Calculated properties

crystal	case	method	remark	average Born effective charge of Ti along the a axis [e]	mean Born charge of titanium in the b direction [e]	mean Born effective charge Z*_cc of Ti [e]	average Born effective charge of O along the a axis [e]	mean Born charge of oxygen in the b direction [e]	mean Born effective charge Z*_cc of O [e]
anatase TiO₂ co-doped with 2 Zn and 4 Ta on Ti sites per 12 formula units	lowest arrangement found, stress-free, space group P-1, the ideal anatase cell's axes a ≤ b	PBEsol on r²SCAN+rVV10 geometries	not checked against measurements	6.57	6.08	5.35	-2.98	-2.97	-2.63
Ba-doped SrTiO₃ perovskite (4 Ba replacing Sr per 8 f.u.)	one quasi-random cell, (001) film at -2% biaxial strain, space group P42mc, pseudocubic axes a ≤ b	PBEsol on r²SCAN+rVV10 geometries	not checked against measurements; for one orientation of the dopants	7.07	7.07	5.42	-3.24	-3.24	-2.73